Calculated properties

Within MACE-MPA-0 (machine-learned potential), Ba3SiO [Imma] (remark: without LO-TO splitting) is found to have a top zone-centre optical mode of 273 cm-1.
Within DFT-LDA, stannite Cu2CdSiTe4 [I-42m] (remark: without LO-TO splitting) is found to have a top zone-centre optical mode of 353 cm-1.